Calculated properties

1. glassy InGaZnO4, O atom (neighbours Zn at 2.05 Å (which has 5 O), In at 2.12 Å (5 O), In at 2.18 Å (5 O), In at 2.27 Å (5 O); 2.72 Å from the defect) at an O vacancy holding one H (charge +1; as H on metal; the missing O was bonded to 3 In and 1 Zn; nearest metals In at 2.1 Å, In at 2.3 Å, In at 2.4 Å, Zn at 2.4 Å and Zn at 3.0 Å): HSE06 on r2SCAN geometries (remark: such values missed their lab check; a learned potential made the glass) C_Q(¹⁷O) 1.53 MHz, asymmetry η_Q of the quadrupole coupling tensor 0.66